First-principles data

Re3N in P-6m2, +1% biaxial strain in the (11-20) plane
functional: DFT (PBEsol)
theoretical bandgap: 0.00 eV

zirconium tin selenide ZrSnSe$_{4}$ in P$\bar{3}$m1, no. 164, (0001) plane strained biaxially by +2.4%, remaining dimensions unchanged
functional: PBE+D3(BJ)
theoretical bandgap: 0.28 eV

W2MoS6 in P3m1, -1.5% biaxial strain in the (0001) plane
functional: PBE0@PBE
theoretical bandgap: 2.23 eV

Al$_{4}$PAs$_{3}$ in Cm, no. 8, with the lattice vectors of Ga$_{4}$PAs$_{3}$
functional: AM05
theoretical bandgap: 1.41 eV

HgSnCO in R3m, no. 160
functional: HSEsol
theoretical bandgap: 0.23 eV

indium aluminum phosphide In$_{5}$AlP$_{6}$ in Pm, no. 6, under biaxial strain of -2% in the (001) plane
functional: HSE06@PBE
theoretical bandgap: 1.51 eV

LiPSe$_{2}$ in Cc, no. 9, (100) plane strained biaxially by +2.4%, remaining dimensions unchanged
functional: GW (G0W0 from PBE)
theoretical bandgap: 1.92 eV

Si2GeSn in P3m1
functional: r2SCAN meta-GGA
remark: doubtful: so small a gap may close between the k-points
theoretical bandgap: 0.07 eV

Ga$_{3}$AsSb$_{2}$ in Imm2, no. 44, under biaxial strain of +0.8% in the (001) plane
functional: PBE+D3(BJ)
theoretical bandgap: 0.00 eV

HfZrTiGeO$_{8}$ in I$\bar{4}$, no. 82
functional: PBEsol+U
theoretical bandgap: 3.61 eV

Ba$_{2}$MgCl$_{4}$I$_{2}$ in I4/mmm, no. 139
functional: HSE06@PBE
theoretical bandgap: 4.66 eV

zirconium tantalum telluride Zr$_{3}$TaTe$_{8}$ in P2/m, no. 10
functional: PBE+D3(BJ)
theoretical bandgap: 0.00 eV

lead fluoride PbF$_{2}$ in P4$_{1}$2$_{1}$2, no. 92
functional: HSE06@PBE
theoretical bandgap: 5.43 eV
observed: PbF2 (CaF2 type, Fm-3m): band gap = 5.0 eV (approximate)

Sr$_{2}$Y$_{2}$CP$_{2}$ in P$\bar{6}$m2, no. 187, under uniaxial strain of +3% in the [1$\bar{1}$00] direction, other dimensions fixed
functional: r2SCAN meta-GGA
theoretical bandgap: 0.00 eV

Pt$_{2}$NiAg$_{2}$Cu$_{7}$ intermetallic in Pmmm, no. 47, under biaxial strain of -3.6% in the (001) plane
functional: DFT (PBE)
theoretical bandgap: 0.00 eV

cesium silver yttrium fluoride Cs$_{2}$AgYF$_{6}$ in P4/mmm, no. 123, P4/mmm ordered phase, 67% dissimilar pairs
functional: HSE06 hybrid DFT
theoretical bandgap: 3.88 eV

mercury magnesium sulfide HgMgS$_{2}$ in P6$_{3}$mc, no. 186
functional: DFT (PBE)
theoretical bandgap: 0.81 eV

PtPdSi in F-43m, +1.5% uniaxial strain along [001]
functional: DFT (PBE)
theoretical bandgap: 0.00 eV

aluminum phosphide AlP in Pa$\bar{3}$, no. 205
functional: HSE06 hybrid DFT
theoretical bandgap: 1.79 eV
observed: AlP (zincblende, F-43m): band gap = 2.4 eV (indirect)

AgAl in Pmmn, -1.2% biaxial strain in the (010) plane
functional: RPBE
theoretical bandgap: 0.00 eV

magnesium zinc oxide MgZnO$_{2}$ in Pmc2$_{1}$, no. 26, +0.8% strain applied along the [100] axis
functional: HSE06@PBE
theoretical bandgap: 3.85 eV
observed: Mg0.5Zn0.5O (alloy): band gap = 4.5 eV (film)

C14 Laves phase TiFe2 in P63/mmc, -4.5% biaxial strain in the (0001) plane, other dimensions held
functional: AM05
theoretical bandgap: 0.00 eV

cadmium zinc telluride CdZnTe$_{2}$ in R$\bar{3}$m, no. 166, with the lattice vectors of PbZnTe$_{2}$
functional: DFT (PBEsol)
theoretical bandgap: 0.00 eV

Ba$_{2}$SrTeO$_{6}$ in R$\bar{3}$, no. 148
functional: HSE06@PBE
theoretical bandgap: 5.21 eV

indium aluminum nitride InAlN$_{2}$ in P3m1, no. 156
functional: PBE0
theoretical bandgap: 2.77 eV
observed: Al0.5In0.5N (alloy, wurtzite, P63mc): optical gap = 2.56 eV (film, sputtered on sapphire, degenerate n-type 10^20-10^21 cm-3, Burstein-Moss shifted)

hafnium zirconium oxide HfZrO$_{4}$ in Pc, no. 7, at a pressure of 12 GPa
functional: HSE06@PBE
theoretical bandgap: 6.27 eV

lithium gold oxide LiAuO in Fddd, no. 70, at a pressure of 5 GPa
functional: r2SCAN meta-GGA
theoretical bandgap: 0.58 eV

ZrTi3O8 in P-4m2, at 16 GPa
functional: GFN1-xTB (tight binding)
theoretical bandgap: 1.51 eV

cassiterite (SnO$_{2}$)
functional: DFT-LDA
theoretical bandgap: 0.87 eV
observed: band gap = 3.7 eV (rutile)

AlGaHfMoO$_{8}$ in Cm, no. 8, under biaxial strain of -1.2% in the (010) plane
functional: DFT-LDA
theoretical bandgap: 1.67 eV

indium sulfide InS in P6$_{3}$/mmc, no. 194
functional: PBE0
theoretical bandgap: 2.21 eV
observed: InS (β, orthorhombic, Pnnm): band gap = 2.07 eV (indirect)

SbBN$_{2}$ in P$\bar{3}$m1, no. 164, under uniaxial strain of +4.5% in the [0001] direction, other dimensions fixed
functional: DFT-LDA
theoretical bandgap: 1.46 eV